formula & symmetry & functional & formation energy [eV per atom] \\
\hline
Al5AgNi4 & P4/mmm, #123 & PET-OMat-S (machine-learned potential) & -0.53 \\